Calculated properties

Crystal	Space group	System	Theory	Remark	Result
a-InGaO (In:Ga = 3:1)	-	O atom (bonded to 1 In and 2 Ga; to 2 In and 2 Ga without the defect; 2.62 Å from the defect) at an O vacancy (charge 0; the missing O was bonded to 1 In and 2 Ga; nearest metals Ga at 1.5 Å, In at 1.9 Å, Ga at 2.4 Å, Ga at 2.7 Å and Ga at 3.5 Å)	HSE06 on r2SCAN geometries	such values missed their lab check; a learned potential made the glass	¹⁷O NMR quadrupolar coupling parameter C_Q 5.02 MHz
thermal Ru ALD on Ru(0001) using sequential pulses of Ru(acac)2(CO)2, HI and H2	-	doses: 10 Pa for 2 s then 100 Pa for 10 s then 100 Pa for 10 s, with 5 s purges, acac: acetylacetonate	a mean-field microkinetic model on r2SCAN+rVV10//rev-vdW-DF2 (worse than guessing on published processes)	this model missed its lab check; the model has no sink for the precursor's carbon, so any that stays limits growth; self-limited growth, with solid C favoured	net Ru growth per cycle at 200 °C 0.51 atoms/nm²
monoclinic hafnia	No. 14	strontium substituting for hafnium adjacent to interstitial hydrogen, charge -1, C1 symmetry, local vibrational mode: the highest of 2, mainly a stretch of O-H	r²SCAN	-	fraction of the mode's kinetic energy localized on the defect's H atom 0.94; modal KE fraction (O neighbour, 0.97 Å from defect H) 0.06
amorphous SiO2 film surface with an areal OH density of 4.1/nm²	-	MoO2Cl2 adsorbed on a full inhibitor layer of butyl(dimethylamino)dimethylsilane (bound by SiMe2(nBu)(NMe2) + H* → SiC6H15* + C2H7N; 2.1 per nm²), surface cell area 1.45 nm²	HSE06-D3(BJ)//r2SCAN+rVV10	not checked against measurements; one patch of a glass that a learned potential made; the slab has a lower form	non-dissociative adsorption energy (negative if bound) -0.68 eV